DFT results

When AgYSi (space group P-62m, #189) is calculated with PBEsol (remark: doubtful), the D(E) averaged from about 0.2 eV below to about 0.2 eV above EF is 0.164 states/eV per atom.

We ran PBE on L12 AlPt3 and found that its D(E) averaged from about 0.2 eV below to about 0.2 eV above EF is 0.669 states/eV per atom and its mean Fermi velocity ⟨vF⟩ is 3.897 10⁵ m/s.

When the (001) face of NaCl-type CrTe (slab thickness = 8.6 Å) is calculated with r2SCAN+rVV10, the D(E) averaged from about 0.2 eV below to about 0.2 eV above EF is 0.331 states/eV per atom, the spin polarization P close to the Fermi level is 100 % and the maximum site-projected spin moment is 4.022 Bohr magnetons.

We ran PBEsol on the (100) face of PtBaSi3 (space group I4mm, #107) (slab thickness = 4.4 Å) (remark: doubtful) and found that its D(E) averaged from about 0.2 eV below to about 0.2 eV above EF is 0.575 states/eV per atom.

We ran PBE on the (111) face of Rh3Hf (space group Pm-3m, #221) (slab thickness = 4.5 Å) and found that its D(E) averaged from about 0.2 eV below to about 0.2 eV above EF is 1.221 states/eV per atom.

When Al2Pd (space group Fm-3m, #225) is calculated with LDA (VWN), the D(E) averaged from about 0.2 eV below to about 0.2 eV above EF is 0.391 states/eV per atom and the mean Fermi velocity ⟨vF⟩ is 10.48 10⁵ m/s.

When the (010) face of Zn2SrSi2 (space group Imm2, #44) (slab thickness = 6.6 Å) is calculated with PBEsol (remark: doubtful), the D(E) averaged from about 0.2 eV below to about 0.2 eV above EF is 0.436 states/eV per atom.

When the (111) face of Mn (space group Fm-3m, #225) (slab thickness = 10.1 Å) is calculated with revPBE (remark: doubtful), the D(E) averaged from about 0.2 eV below to about 0.2 eV above EF is 1.245 states/eV per atom.